{"compound": "short-circuited TiN(111)/Hf0.5Zr0.5O2(001)/TiN(111) capacitor with a polar Pca2_1 film and Ti-terminated electrodes", "system": "8 cation planes thick, ordered alloy, at +1% biaxial strain, rock-salt TiN strained to fit the film, abrupt single-domain model, polarization counted from cubic fluorite, at the interface that the polarization points away from", "method": "r2SCAN+rVV10", "remark": "not checked against measurements", "areal density of contacts between hafnium in the film and titanium in the electrode [per nm²]": 13.6, "minimum Hf(film)–Ti(electrode) interatomic distance d_min [Å]": 2.96, "mean interfacial bond length between film Hf and electrode Ti [Å]": 3.48}